With r²SCAN on r²SCAN+rVV10 geometries, we obtain for a C atom (bonded to 2 H and 2 C; one of 2 alike) of intact adsorbed BuNH2 on 0.25 ML O(hcp)/Ru(0001)-(2×2) (coverage 0.99 per nm²) (remark: the hole is probably overscreened in this small cell) a Bader charge of C (with the core hole, counting its charge) of -1.07 e and an adsorbate's gain of Bader electrons with the core hole (which overstates the charge transfer) of 0.25.
With LAK on r²SCAN geometries, we obtain for an O atom (bonded to 1 In and 2 Ga; 3.02 Å from the defect) at an O vacancy holding one H (charge +1; as H on metal; the missing O was bonded to 1 In and 2 Ga; nearest metals Zn at 2.0 Å, In at 2.3 Å, Ga at 2.7 Å, Ga at 3.1 Å and Ga at 3.4 Å) in amorphous In-Ga-Zn oxide (In:Ga:Zn = 1:4:1) (remark: such values missed their lab check; a learned potential made the glass; includes a lasting rearrangement of the glass) a quadrupole coupling C_Q of ¹⁷O of 5.84 MHz.
Calculations on the band of the wag of GeH2 bonded to Ge (one mode per cell) at the reacting site after the step Ge2H6(g) → Ge2H5* + H* (at neighbouring atoms of two dimers in one row (bare Si and bare Si)) on (2×1) reconstruction of clean Si(001) (2.4 nm² cell) with GGA-PBEsol (remark: not checked against measurements; the product may have lower forms; rough, from few k-points) yield an infrared intensity (per cell, summed over both in-plane directions) of 56 km/mol.
With scalar-relativistic MP2, we obtain for the Cr + Pt system (two neutral atoms in free space) (lowest electronic state found, relative to the separate atoms) (remark: not checked against measurements; lacks spin-orbit coupling, which matters here; far from CCSD(T), as second order isn't enough) an interaction energy (1.4 Å apart) of 15.97 eV and an interaction energy (1.5 Å apart) of 8.164 eV.
Calculations on gaseous Sb(CF3)2 (name: bis(trifluoromethyl)antimony) with binary-encounter-Bethe (BEB) theory on Hartree-Fock orbitals with an ωB97M-V threshold (remark: not checked against measurements) yield an electron-impact ionization rate coefficient (Maxwellian electrons, kT = 2 eV) of 1.8e-16 m³/s, an electron-impact ionization rate coefficient (Maxwellian electrons, kT = 3 eV) of 1.4e-15 m³/s, an electron-impact ionization rate coefficient (Maxwellian electrons, kT = 5 eV) of 9.5e-15 m³/s and an electron-impact ionization rate coefficient (Maxwellian electrons, kT = 10 eV) of 5.7e-14 m³/s.
With ωB97X-D3(BJ), we obtain for the gas-phase reaction WCl5 + Si(OH)(CH3)(OSiH3)2 → W(OSi(CH3)(OSiH3)2)Cl4 + HCl (second reactant: a molecular model of a silanol beside a methyl; surface modeled: a low-k organosilicate) a W-Cl distance (reacting bond in the first reactant) of 2.30 Å, a W-Cl Mayer bond order (reacting bond in the first reactant) of 1.10, a Hirshfeld charge on the W in the first reactant of 0.51 e, a H-O distance (reacting bond in the second reactant) of 0.96 Å and a H-O Mayer bond order (reacting bond in the second reactant) of 0.93.
Calculations on the reaction Ru(CH3C(O)CC(CH3)O)(acac)(CO)2* → Ru(acac)(CO)2* + CH3C(O)CC(CH3)O* on Ru/Si-terminated CsCl-type RuSi(110) (acac: acetylacetonate) with RPBE//rev-vdW-DF2 yield an activation barrier from the adsorbed reactant of 0.13 eV.
Calculations on the gas-phase reaction HfCpCl3 + Si(OH)2(OSiH3)2 → Hf(OSi(OH)(OSiH3)2)Cl3 + CpH (second reactant: a molecular model of a geminal silanol; surface modeled: silica) with PBE0-D3(BJ)//ωB97X-D3(BJ) (remark: not checked against measurements; another of the model's groups binds in the highest saddle, which may lie too low; part of the path wasn't followed, so the barrier may be higher) yield an activation enthalpy at 298 K (from separated reactants, singlet path) of 34.9 kJ/mol.
With PBEsol with a finer k-mesh on r²SCAN+rVV10 geometries, we obtain for the short-circuited Ru/wz-AlN/Ru heterostructure with all layers (0001)-oriented (8 cation planes thick, hcp Ru strained to fit the film, abrupt single-domain model) (remark: the same calculation in HSE06 missed its lab check; sensitive to the k-mesh) an electron barrier (interface that the polarization points away from) of 2.56 eV, an electron barrier (interface that the polarization points toward) of 2.69 eV, a hole barrier (interface that the polarization points away from) of 1.67 eV and a hole barrier (interface that the polarization points toward) of 1.54 eV.
Calculations on gaseous OsO3F2⁺ (doublet, cation of: difluorotrioxoosmium) with ωB97X-D3(BJ) yield a zero-point energy of 0.367 eV, a lowest harmonic wavenumber of 101 cm-1 and a highest harmonic wavenumber of 1148 cm-1.
With transition-state theory on r²SCAN+rVV10 (no better than guessing on published processes), we obtain for the initial uptake of MoO2Cl2 after the inhibitor 3-hexyne (100 Pa; a layer with a one-molecule gap in each cell wherever it stays) on pair of bare Ru(0001) and, as its reference, amorphous HfO2 with 6.7 OH/nm² (precursor at 10 Pa) (remark: this method missed its lab check on sticking probabilities; first steps on ideal surfaces, not a film's selectivity; one patch of a glass that a learned potential made; the limits are for a further step that takes 1 s or no time; this approach missed its lab check on selectivity; uptake on Ru(0001) is rough) a lower limit of log10 of the uptake rate on Ru(0001) over that on HfO2 (550 °C) of -1.3 and a upper limit of log10 of the uptake rate on Ru(0001) over that on HfO2 (550 °C) of 0.0.
With rev-vdW-DF2, we obtain for the reaction CH2CC* → CHCC* + H* on Mo(321) a C-H distance in the transition state (breaking bond) of 1.57 Å, a magnitude of the transition state's imaginary frequency (rigid slab) of 886 cm-1, a net Bader charge on the adsorbate in the transition state of -1.67 e and a zero-point correction to the forward barrier of -0.14 eV.